crystal & system & theory & remark & result \\
\hline
short-circuited Mo(110)/Hf₀.₅Zr₀.₅O₂(001)/Mo(110) capacitor with a polar Pca2_1 film & 8 cation planes thick, ordered alloy, bcc Mo strained to fit the film, abrupt single-domain model, polarization counted from cubic fluorite, with Nb in place of all the outermost cations and 1/2 O added for each outermost cation at its top interface & TASK on r2SCAN+rVV10 geometries & not checked against measurements & difference between the polarities in the two interfaces' mean electron barrier (polarized up minus down) -0.11 eV \\
short-circuited Ru(0001)/Hf₀.₅Zr₀.₅O₂(111)/Ru(0001) capacitor with a polar Pca2_1 film & 6 cation planes thick, ordered alloy, hcp Ru strained to fit the film, abrupt single-domain model, polarization counted from cubic fluorite, with Si in place of all the outermost cations at its top interface & PBEsol on r2SCAN+rVV10 geometries & not checked against measurements & difference between the polarities in the two interfaces' mean electron barrier (polarized up minus down) 0.25 eV; energy difference between the polarities (polarized up minus down) -0.08 J/m² \\
shorted thin-film capacitor of wurtzite-structured Al₀.₆₇Sc₀.₃₃N(0001) with Ti-terminated TiN(111) as top and bottom electrodes & 8 cation planes thick, ordered alloy with zigzag chains of the rarer cation, rock-salt TiN strained to fit the film, abrupt single-domain model, with 1/3 N removed for each outermost cation at its top interface & r2SCAN+rVV10 & not checked against measurements; the electrode is strained by up to 5.6% & difference between the polarities in the two interfaces' mean electron barrier (polarized up minus down) -0.51 eV; energy difference between the polarities (polarized up minus down) 0.02 J/m²; voltage on the top electrode that makes both polarities equally stable (to first order) -0.01 V \\
a shorted capacitor of wurtzite Al0.67Sc0.33N (0001) between Al(111) electrodes & 8 cation planes thick, ordered alloy with zigzag chains of the rarer cation, fcc Al strained to fit the film, abrupt single-domain model, with 1/3 F added for each outermost cation at its top interface & LDA on r2SCAN+rVV10 geometries & not checked against measurements; an electrode reconstructed & difference between the polarities in the two interfaces' mean electron barrier (polarized up minus down) -0.54 eV; energy difference between the polarities (polarized up minus down) -0.24 J/m² \\
short-circuited W(110)/Hf₀.₅Zr₀.₅O₂(001)/W(110) capacitor with a polar Pca2_1 film & 8 cation planes thick, ordered alloy, bcc W strained to fit the film, abrupt single-domain model, polarization counted from cubic fluorite, with Y in place of all the outermost cations and 1/2 O removed for each outermost cation at its top interface & PBEsol on r2SCAN+rVV10 geometries & not checked against measurements & difference between the polarities in the two interfaces' mean electron barrier (polarized up minus down) -0.95 eV; energy difference between the polarities (polarized up minus down) -0.31 J/m² \\
short-circuited TiN(111)/Pca2_1-Hf₀.₅Zr₀.₅O₂(001)/TiN(111) heterostructure with each electrode terminated by its Ti plane & 8 cation planes thick, ordered alloy, rock-salt TiN strained to fit the film, abrupt single-domain model, polarization counted from cubic fluorite, with 1/2 O added for each outermost cation at its top interface & RPBE on r2SCAN+rVV10 geometries & not checked against measurements & difference between the polarities in the two interfaces' mean electron barrier (polarized up minus down) 0.06 eV; energy difference between the polarities (polarized up minus down) 0.09 J/m² \\
shorted capacitor of polar (Pca21) Hf0.5Zr0.5O2 (001) on W(110) and under Mo(110) & 8 cation planes thick, ordered alloy, bcc W and bcc Mo strained to fit the film, abrupt single-domain model, polarization counted from cubic fluorite & LDA on r2SCAN+rVV10 geometries & not checked against measurements; sensitive to the k-mesh & difference between the polarities in the two interfaces' mean electron barrier (polarized up minus down) -0.26 eV \\
a shorted capacitor of tetragonal (P4mm) BaTiO3 (001) between SrO-ended SrRuO3(001) electrodes & 17 cation planes thick, ending in TiO2, cubic perovskite SrRuO3 strained to fit the film, abrupt single-domain model, with Hf in place of all the outermost cations at its top interface & LDA on r2SCAN+rVV10 geometries & not checked against measurements; a band edge may be pinned at the Fermi level & difference between the polarities in the two interfaces' mean electron barrier (polarized up minus down) 0.06 eV \\